{"compound": "hexagonal ordered GaTe₀.₅Se₀.₅", "space_group": "P6₃mc", "system": "nanosheet, 1 layer", "method": "r²SCAN+D3(BJ)", "remark": "doubtful", "ionization potential (IP) [eV]": 5.70}
{"compound": "NbIrGe", "space_group": "Pnma", "system": "(010) surface, 5.9 Å film", "method": "GGA-PBE", "mean nearest-neighbour distance [Å]": 2.517, "geometric slab thickness excluding atomic radii [Å]": 4.622, "minimum distance between any two atoms [Å]": 2.410}
{"compound": "trigonal Ga₂InN₃ (gallium indium nitride)", "space_group": "P-3m1", "system": "(10-10) facet, 5.3 Å film", "method": "GGA-PBEsol", "surface energy σ [J/m2]": 2.06}
{"compound": "trigonal CaZn₂Sb₂ (calcium zinc antimonide)", "space_group": "P-3m1", "method": "GGA-PBEsol", "ΔEf [eV atom⁻¹]": -0.43}
{"compound": "tetragonal TiMoC (titanium molybdenum carbide)", "space_group": "I-4m2", "system": "(1 0 0) facet, 8.5 Å film", "method": "MACE-MPA-0 (machine-learned potential)", "surface energy σ [J/m2]": 2.23}
{"compound": "LaSc3N4", "space_group": "Cmmm", "system": "neutral Sc vacancy (site 2 of 2), 32-atom cell", "method": "GGA-PBE", "mean radial displacement of the defect's first coordination shell (positive outward) [Å]": 0.175, "maximum host-atom displacement [Å]": 0.210}
{"compound": "tetragonal Ba₂HfO₄ (barium hafnium oxide)", "space_group": "I4/mmm", "system": "(0 0 1) facet, 20.3 Å film", "method": "SevenNet-l3i5 (machine-learned potential)", "surface energy σ [J/m2]": 0.46}
{"compound": "rhombohedral ordered In₀.₅Ga₀.₅S", "space_group": "R3m", "system": "nanosheet, 3 layers", "method": "HSE06@PBE", "calculated direct band gap [eV]": 1.957}
{"compound": "GaAlAs2", "space_group": "C2", "system": "(100) surface, 14.2 Å film", "method": "GGA-PBE", "mean nearest-neighbour distance [Å]": 2.474, "geometric slab thickness excluding atomic radii [Å]": 12.70, "minimum distance between any two atoms [Å]": 2.446}
{"compound": "tetradymite-type Sb2SeTe2", "space_group": "R-3m", "system": "I substituting for Se, 25% I", "method": "PBE+D3(BJ)", "a-axis length [Å]": 4.263, "c lattice constant [Å]": 29.11, "average distance from the dopant site to its 6 nearest neighbors [Å]": 3.206, "lattice volume change on a per-atom basis [%]": 2.935}
{"compound": "tetragonal Ge₃C", "space_group": "P-4m2", "method": "MACE-MPA-0 (machine-learned potential)", "ΘD (elastic) [K]": 336.1}
{"compound": "MoWO6", "space_group": "P-1", "method": "PET-OMat-S (machine-learned potential)", "polycrystalline shear modulus in the Voigt-Reuss-Hill approximation [GPa]": 37.19, "polycrystalline Young's modulus (Hill) [GPa]": 88.43, "highest phonon frequency at q = 0 for the cell used in the calculation [cm-1]": 982.1, "Poisson's ratio from the Hill-averaged bulk and shear moduli": 0.189, "longitudinal sound velocity vl (polycrystalline) [km s⁻¹]": 4.176, "polycrystalline transverse sound velocity [km s⁻¹]": 2.587}
{"compound": "Hf2TiC3", "space_group": "P-3m1", "system": "neutral Ti vacancy, 24-atom cell", "method": "GGA-PBE", "average DOS within approximately ±0.4 eV of the Fermi level [states/eV per atom]": 0.287}
{"compound": "trigonal ordered MoS₀.₇₅SeTe₀.₂₅", "space_group": "P3m1", "system": "neutral sulfur monovacancy (site 1 of 3), 48-atom cell", "method": "HSE", "remark": "doubtful", "cell spin magnetic moment [μ_B]": 0.500, "maximum spin magnetic moment on a single atom [μ_B]": 0.205}
{"compound": "trigonal Al₆Sb₂PAs₃", "space_group": "P31m", "method": "GGA-PBEsol", "density [g/cm³]": 3.747, "mean nearest-neighbour distance [Å]": 2.457, "a-axis length [Å]": 7.089, "c lattice constant [Å]": 6.732, "avg. distance from P to its 4 NNs [Å]": 2.366, "avg. distance from Sb to its 4 NNs [Å]": 2.636}
{"compound": "Lu2Pd2Pb", "space_group": "P4/mbm", "system": "neutral Pd vacancy, 30-atom cell, from the pure elements", "method": "r²SCAN", "remark": "doubtful", "ΔEf [eV]": 1.68}